{"formula": "C4 Mo1 Si3", "sg": "Pmm2, #25", "case": "V_Mo⁰ defect, 32 atoms/cell", "xc": "DFT-PBEsol", "density of electronic states g(E) within roughly 0.4 eV on either side of the Fermi level [states/eV per atom]": 0.283}